Simulation summary

We ran PET-MAD-S 1.6 (machine-learned potential) on cubic Cs2NaAsF6 in Fm-3m, #225 and found that its V/N is 17.4 A^3/atom.
We ran SevenNet-0 (machine-learned potential) on cubic MnCuCoAl in F-43m, #216 and found that its V/N is 12.0 A^3/atom.